Within HSE, the carbon-silicon pair (CO–SiHf) in ordered Hf₀.₅Zr₀.₅O₂ [#7] (polar orthorhombic phase, Hf and Zr in alternate (001) planes, charge +1, spin 1/2, on the O site with 2 Hf and 1 Zr at a mean 2.11 Å, about C1 symmetry, nucleus: Zr with 7 O at 2.02 to 2.87 Å and 1 C at 2.45 Å, 2.45 Å from the atom with the most spin) (remark: the isotropic part is numerically unsure by about 3 MHz; the isotropic part lacks core polarization) is found to have an A(⁹¹Zr) principal value (smallest in magnitude) of 13.8 MHz, a zirconium-91 principal hyperfine coupling (intermediate in magnitude) of 14.7 MHz and a ⁹¹Zr hyperfine interaction tensor eigenvalue of greatest magnitude of 16.6 MHz.

An ordered monolayer of the thiol C6H6S (R-SH → RS* + ½ H2, R = phenyl) on bare Rh(111) (3.22 molecules per nm², 1 per cell) was studied in BEEF-vdW on rev-vdW-DF2 geometries (remark: not checked against measurements), where its ΔE_rxn per molecule (vs uncoated surface + gas, negative if favourable) equals -1.38 eV and its substrate workfunction (WF) before SAM deposition equals 5.37 eV.

Within ωB97M-V/C-PCM//B3LYP-D4, the cleavage of the Si–C bond in Si(OH)₃-CH₂Si(OH)₃ (model cluster for SiC or SiCO) by aqueous F⁻ (3 additional explicit water molecules, 1 M etchant, associative mechanism) (remark: this method missed its lab check) is found to have an overall free-energy barrier ΔG‡ (25 °C, largest climb from the reactants or any earlier minimum) of 115.9 kJ mol⁻¹ and a lg(k/s⁻¹) per bond from Eyring theory at 25 °C and c(etchant) = 1 mol/L of -7.5.

Within rev-vdW-DF2, MoBr₄ on Si-terminated tetragonal MoSi₂(112) with 7.3 preadsorbed H atoms per nm² (surface cell area 1.24 nm²) (remark: the surface itself rearranges; the layer rearranges into a higher form than its reference, and a lower one may exist) is found to have a smallest bond length between Mo of the adsorbate and Si of the surface of 2.41 angstrom, a shortest bond from adsorbate Mo to surface Mo of 3.27 angstrom, a smallest bond length between Br of the adsorbate and Si of the surface of 2.44 angstrom and a largest Mo-Br bond length inside the adsorbate of 2.79 angstrom.

CoCp2 adsorbed on Si(111), with one CH3 on each top Si atom (adsorbed without dissociation, 0.87/nm²) was studied in r2SCAN+rVV10, where its surface preparation energy (distortion to the adsorption geometry) equals 0.00 eV, its ΔE_def of the adsorbate equals 0.00 eV, its interaction energy of the deformed adsorbate and surface equals -0.37 eV and its nonlocal correlation contribution to the adsorption energy (dispersion) equals -0.30 eV.

The band of the bend of OH bonded to Ga and In (mixed with the Hf-O stretch of OH bonded to Hf and In; the lower in wavenumber of 2 such; one mode per cell) at the reacting site before the step O-H* + O-HfCl3* → (O)2HfCl2* + HCl (earlier: HfCl4 binds at O-H and loses Cl as HCl) on a-InGaZnO₄ with 6.9 surface OH sites per nm² (cell area 1.2 nm²) was studied in r2SCAN+rVV10 (remark: not checked against measurements; one small patch, and a learned potential made the glass), where its integrated IR absorption intensity per cell, polarised along the surface normal equals 2.0 km/mol.

An ordered monolayer of the carboxylic acid C13H10O2 (R-COOH → RCOO* + ½ H2, R = biphenyl-4-yl) on clean Ta(110) (3.72 molecules/nm², 2 per cell) was studied in rev-vdW-DF2 (remark: this kind of calculation missed its lab check; a carboxylate has bent over, and binds through its carbon too), where its ML thickness (top atom of uncoated substrate to top atom of film, leaving out H) equals 9.5 angstrom.

CH3CH2OH adsorbed on Ru(0001) precovered with 11.8 F per nm² (1.02 nm² cell) was studied in RPBE//rev-vdW-DF2 (remark: the same calculation in rev-vdW-DF2 missed its lab check on clean surfaces), where its adsorption energy E_ads (negative = bound) equals -0.57 eV and its E_ads − E_ads(clean surface), positive if weaker equals -0.55 eV.

Within r²SCAN, an unsaturated bond on a Ga atom bonded to three N atoms, close to the interface of SiO₂ on the polar faces of Al₀.₂₅Ga₀.₇₅N (0.6 Å into the Al0.25Ga0.75N from interface 1, the metal face, (0001), of Al0.25Ga0.75N against SiO2, total charge 0, reaction: among the atoms of Ga-H + NH3, a step that breaks Ga-H, Ga-O and N-H and forms Al-N, Al-H, Ga-O and H-H) (remark: one path at one site in one model; the H2 is bound to the site; not checked against measurements) is found to have a ΔE = E_final − E_initial of 1.15 eV.

Within HSE06 on r2SCAN geometries, an O atom (bonded to 3 Ga; to 1 In and 2 Ga without the defect; 3.50 Å from the defect) at an O vacancy holding two H (charge +2; as one H on metal and a hydroxyl; the missing O was bonded to 2 In and 1 Ga; nearest metals Ga at 1.9 Å, In at 2.3 Å, In at 2.4 Å, In at 3.4 Å and Ga at 3.5 Å) in amorphous In-Ga oxide (In:Ga = 1:2) (remark: such values missed their lab check; a learned potential made the glass; includes a lasting rearrangement of the glass) is found to have a ¹⁷O quadrupole coupling C_Q (eQV_zz/h) of 4.91 MHz.

Within rev-vdW-DF2//r2SCAN+rVV10, the reaction HF(g) → HF(surface, split or whole) on rutile-type SnO₂(110) slab with 3.1 HF per nm² adsorbed on its originally bare surface (1.29 nm² surface cell) (remark: not checked against measurements; sensitive to the slab's thickness) is found to have a coverage-averaged reaction energy, 0 → this coverage of -1.86 eV and an average ΔE of reaction over the coverage range from 2.3 per nm² to the present coverage of -1.66 eV.

Within HSE06 ΔSCF on r2SCAN+rVV10 geometries, a Si atom (in SiH3; bonded to 3 H, and to Ge of the surface) of the adsorbed product of the step SiH3(NiPr2) → SiH3* + NiPr2* on clean Ge(100)-p(2×2) with buckled dimers (coverage 0.78 × 10¹⁴ cm⁻²) (remark: its lab check passed, but had no case like this; the product may have lower forms) is found to have a Si 2p3/2 core ionization energy (relative to the vacuum level of the surface with no adsorbate, calibrated using one experimental peak) of 104.71 eV.

An O atom (bonded to 3 Ga; 2.52 Å from the defect) at interstitial H (charge -1; as H on metal; nearest metals Ga at 1.7 Å, Zn at 1.8 Å, Ga at 2.8 Å, Ga at 3.0 Å and Ga at 3.1 Å) in amorphous In-Ga-Zn oxide (In:Ga:Zn = 1:4:1) was studied in HSE06 on r2SCAN geometries (remark: such values missed their lab check; a learned potential made the glass; usually not the lowest form at this charge), where its ¹⁷O quadrupole coupling C_Q (eQV_zz/h) equals 5.81 MHz.

antipolar orthorhombic (Pbca) Hf0.5Zr0.5O2 with Ba on 3.12% of the cation sites and compensating vacancies on 1.56% of the O sites (clamped to the polar phase's (001) plane at -1% biaxial strain, in its own lowest orientation, one quasi-random Zr16Hf15BaO63 cell) was studied in r2SCAN+rVV10, where its effective coordination number around O equals 3.3 and its average bond distance of O to its bonded neighbors equals 2.131 angstrom.

amorphous NbN with one Nb atom replaced by Ir (arithmetic mean over sites) was studied in RPBE on r2SCAN geometries (remark: not checked against measurements; a learned potential made the glass; some hops end in hardly any well; some hops don't start from their lowest state; sites were chosen for an easy hop of the host's atom), where its excess activation energy of vacancy-mediated hopping over Nb's own (hop barrier difference less vacancy binding) equals 0.39 eV.

Within HSE06 on r2SCAN geometries, an H atom (neighbours Ga at 1.75 Å (which has 4 O), In at 2.02 Å (5 O), In at 2.17 Å (5 O); nearest O at 2.45 and 2.57 Å) at an O vacancy holding one H (charge +1; as H on metal; the missing O was bonded to 2 In and 2 Ga; nearest metals Ga at 2.0 Å, In at 2.0 Å, In at 2.2 Å, Ga at 2.5 Å and Ga at 3.7 Å) in amorphous InGaO_x (In/Ga = 2/1) (remark: such values missed their lab check, which had only other elements; a learned potential made the glass) is found to have a C_Q(²H) of -0.041 MHz and an electric-field-gradient (EFG) asymmetry η of 0.28.

The reaction Ga(hfac)* + Hhfac(g) → Ga(hfac)2* + H* (on O) at a top Ga atom (originally bonded to 3 O) on bare (010) surface of β-Ga₂O₃ (1.37 nm² surface cell) was studied in ωB97M-V//r2SCAN+rVV10 (remark: not checked against measurements; a state may be metastable; crowded by its periodic images; the surface is metastable, as it has a lower form), where its ligand uptake energy (negative = exothermic) equals -2.35 eV.

Within r2SCAN+rVV10, the ligand transfer Cl* + HBr → Br* + HCl, which hands Br to a top Cu atom (originally bonded to 3 Cl) on (110) CuCl surface (1.60 nm² surface cell) (remark: not checked against measurements; the whole slab distorted, so it may not be the real surface) is found to have an initial-state adsorption energy E_ads (negative values indicate binding) of -0.39 eV, a net reaction energy including product desorption, relative to the separated reactants of -0.24 eV, an E(adsorbed products) − E(separated reactants) of -0.62 eV and a desorption energy of the product molecule of 0.38 eV.

Within r2SCAN ΔSCF, Cl on O's site next to Ge on Al's site in alpha-Al2O3 [R-3c] (charge -2, atom: Cl with 3 Al at 2.11 to 2.22 Å, 1 Ge at 2.65 Å and 3 O at 2.71 to 2.73 Å, part of the defect) (remark: such values missed their lab check, which had only other elements) is found to have a Cl 2p core-level shift with respect to Cl_O in the +1 charge state of -2.21 eV, an initial-state Cl 2p binding-energy shift with respect to the Cl_O defect with charge +1 of -2.02 eV and a core-hole screening contribution to the Cl 2p binding-energy shift with respect to substitutional Cl_O with charge +1 of -0.19 eV.

monoclinic (P21/c) HfO2 with Y on 3.12% of the cation sites and F on 1.56% of the anion sites (stress-free, one quasi-random Hf31YO63F cell) was studied in r2SCAN+rVV10, where its crystallographic density equals 10.012 g/cm³ and its effective polar phonon wavenumber equals 344 cm⁻¹.

Within HISS, O-vacancy defect in a-In-Ga-Zn-O of metal composition In:Ga:Zn = 3:2:1 (atomic) (remark: a learned potential made the glass; not checked against measurements) is found to have a spread (σ) between samples of the long-range migration energy barrier from the most stable site, charge +2 of 0.24 eV.

Within G0W0@ωB97X-D3(BJ)//ωB97X-D3(BJ), gaseous WOBr2 (name: dibromooxotungsten) (remark: not checked against measurements; a ground state's spin is unsure) is found to have an IE of occupied level 13, numbered from the top with degenerate levels merged of 24.2 eV and an IE of occupied level 14, numbered from the top with degenerate levels merged of 29.0 eV.

a Nb adatom on Ag(111) was studied in r2SCAN+rVV10, where its distance to the closest Ag atom at the energetically most favorable site equals 2.78 angstrom, its adatom height at the lowest-energy site, relative to the outermost atom of the clean surface equals 2.13 angstrom, its atoms-in-molecules (AIM) charge at the lowest-energy site equals 0.55 e and its adatom local spin magnetic moment, magnitude, by Hirshfeld analysis at the energetically most favourable site equals 3.51 μ_B.

the intermediate in the aqueous cleavage of the Si-Br bond of Si(SiH3)3-Br (a cluster model of silicon after a halogen's etch) by water (6 further explicit waters, in pure water, associative path; at this point: adduct) was studied in ωB97M-V/SMD//B3LYP-D4, where its WBI of the Si–Br bond to the leaving group equals 0.25, its IAO net charge q(Si) of the central atom equals 0.35 e, its charge of the departing Br atom in the intrinsic atomic orbital basis equals -0.69 e and its Wiberg bond order of the new Si–O bond equals 0.49.

Within r²SCAN, the gallium-hydrogen pair (Ga_As–Hᵢ) in zinc-blende GaAs [#216] (lowest-energy structure taken separately for each charge) is found to have a lowest principal value of the elastic dipole tensor for q = -1, EF = E_VBM (positive = expansive) of 4.2 eV, an intermediate principal value of the elastic dipole tensor (positive = expansive) for charge state -1, Fermi level at the VBM of 5.3 eV and a highest principal component of the elastic dipole tensor, P_max (charge state -1, Fermi level at the valence band maximum, positive for expansion of the host) of 5.4 eV.

Within ωB97M-V//ωB97X-D3(BJ), the bimolecular gas-phase exchange TiBr₄ + In(CH₃)₃ → Ti(CH₃)Br₃ + In(CH₃)₂Br is found to have an Eckart tunnelling correction κ for the highest-energy TS at 100 °C of 1, an Eckart tunnelling correction κ for the highest-energy TS at 200 °C of 1, an Eckart tunnelling correction κ for the highest-energy TS at 300 °C of 1 and an Eckart tunnelling correction κ for the highest-energy TS at 400 °C of 1.

the 6-cation-layer rutile (P42/mnm) GeO₂(110) slab in vacuum ((2×1) surface supercell, unpassivated, 2 Sc_Ge + 1 V_O per 36 Å², dopants in the central layers) was studied in r2SCAN+rVV10 (remark: not checked against measurements), where its average bond-vector distortion on doping, cation layer 1 from the surface, two-face average equals 0.01 angstrom, its average bond-vector distortion on doping, cation layer 2 from the surface, two-face average equals 0.04 angstrom and its average bond-vector distortion on doping, cation layer 3 from the surface, two-face average equals 0.32 angstrom.

The vacancy-hydrogen pair (V_B–Hᵢ) in cubic BAs [#216] (charge 0, C3v symmetry, local vibrational mode: the 2nd highest of 2, a bend or wag of H across its bond to As, 2-fold degenerate, in a phonon gap) was studied in HSE06 at r2SCAN's lattice (remark: its lab check passed, but had no case like this), where its harmonic vibrational frequency (64-site supercell, single k-point) equals 534 cm⁻¹.

Within r2SCAN+rVV10 on rev-vdW-DF2 geometries, an ordered monolayer of the phosphonic acid C8H19O3P (R-PO(OH)2 → RPO3H* + H*, R = octyl, H* on a surface anion) on clean GaN(101̄0) (2.43 molecules/nm², 2 per cell) (remark: not checked against measurements; protons moved, so the layer isn't quite the equation's product) is found to have a ΔE_rxn per molecule (vs uncoated surface + gas, negative if favourable) of -6.02 eV.

Within PBEsol ΔSCF on r2SCAN+rVV10 geometries, a C atom (bonded to H and 2 N; C-N 1.33 to 1.34 Å) of intact adsorbed 1,2,4-triazole on hydroxylated anatase TiO2(001), with 4.7 terminal OH per nm² (coverage 0.78 per nm²) (remark: not checked against measurements; the real surface's full reconstruction is left out) is found to have a core-level C 1s binding-energy shift (relative to C bonded to H and 2 N in gaseous triazole, 1.32 and 1.36 Å from its heavy neighbours) of -0.32 eV.

H interstitial in amorphous In-Ti-O (In:Ti = 5:1) (S6 (155-atom structural model)) was studied in HSE06 + transition-state theory with r2SCAN prefactors (remark: a learned potential made the glass; the activation energy is too high, to judge by measurements on In-Ga-Zn oxides), where its Ea of defect diffusion in charge state +1, 100–400 °C equals 1.33 eV and its Arrhenius pre-exponential of the diffusivity as log10(D0 in cm²/s), q = +1, T = 100–400 °C equals -0.8.

a 6-layer stack of WSe2 in AbA BcB AbA BcB CaC BcB stacking (sites lettered from the bottom, anions in capitals) was studied in rev-vdW-DF2 with spin-orbit coupling (remark: not checked against measurements), where its layer-projected weight of the valence band maximum (VBM) on layer 6 from the bottom equals 9 %, its conduction band minimum at 0.56 of the way along Γ–K relative to the top vacuum level equals -4.148 eV, its projected weight of the lowest-energy conduction band state on layer 1 from the bottom equals 10 %, its projected weight of the lowest-energy conduction band state on layer 2 from the bottom equals 21 %, its projected weight of the lowest-energy conduction band state on layer 3 from the bottom equals 37 % and its projected weight of the lowest-energy conduction band state on layer 4 from the bottom equals 22 %.